Calculated properties

Crystal; System; Functional; Remark; Result
Si0.5Ge0.5(100)-(2×1), with one H on each dimer atom; "surface Si atom (bonded to H, Si and Ge, and to Si of the adsorbate; 0.1 Å above the adsorbate-free surface's top heavy atom) beside reacted SiF2 (inserted into a surface Ge-Si bond), coverage 0.82 per nm²"; r2SCAN+rVV10; "one random arrangement of the alloy; other products may be lower"; "bond length d(Si-H) 1.50 Å; Si–Si bond length 2.35 Å; bond length d(Si-Ge) 2.40 Å; distance from Si to the bonded Si atom of the adsorbate 2.34 Å"
C2H2 on clean Ru(0001); 0.99 intact molecules per nm²; r2SCAN+rVV10; -; "substrate deformation energy E_def,sub 0.22 eV; deformation energy of the adsorbate 3.49 eV; adsorbate-surface interaction energy relative to the deformed fragments -7.17 eV; Ec^nl contribution to E_ads -0.30 eV; change in vibrational zero-point energy (ZPE) due to adsorption 0.04 eV; highest harmonic vibrational frequency of the adsorbate 3079 cm^-1"
bare Ru(0001) versus amorphous HfO2 with 6.7 OH per nm²; "initial uptake of (cyclopentadienyl)tris(dimethylamido)hafnium after the inhibitor 2,2,6,6-tetramethyl-3,5-heptanedione (enol) (100 Pa; a full layer wherever it stays), precursor at 10 Pa"; transition-state theory on rev-vdW-DF2//r2SCAN+rVV10 (no better than guessing on published processes); "this method missed its lab check on sticking probabilities; first steps on ideal surfaces, not a film's selectivity; one patch of a glass that a learned potential made; this approach missed its lab check on selectivity; uptake on Ru(0001) is rough"; log10 of the ratio of the uptake rate on Ru(0001) to that on HfO2 at 150 °C 28.2
unsupported 6-cation-layer Hf0.5Zr0.5O2 (101) slab cleaved from the tetragonal P42/nmc phase; indexed on a 3.6 × 3.6 × 5.2 Å cell, Hf and Zr in alternate planes, bare, doped with 2 La for Hf and 1 O vacancy per 45 Å² cell, dopants in the middle layers; r2SCAN+rVV10; "not checked against measurements; includes the doped film's leaving its phase; the k-mesh can miss a band edge"; "ionization energy of the surface with the higher vacuum level 6.97 eV; lower of the two faces' vacuum levels minus the valence band edge energy 6.47 eV; EEA on the high-vacuum-level side of the film 2.91 eV; E_vac − E_CBM on the side where the vacuum level is lower 2.41 eV; calculated energy gap (counting any surface states) 4.1 eV"